Simulation summary

[r2SCAN+rVV10] O-deficient, Gd-doped monoclinic Hf0.5Zr0.5O2 (P21/c), 6.25% of cation sites holding Gd and 1.56% of O sites empty for charge neutrality, εxx = εyy = +2% referred to the polar phase's (001) plane, this phase's own lowest-energy orientation, one SQS realization, Hf15Zr15Gd2O63: mean Bader charge on Gd atoms = 2.20 e, mean Bader charge on Hf atoms = 2.72 e, mean Bader charge on Zr atoms = 2.68 e, mean Bader charge on O atoms = -1.36 e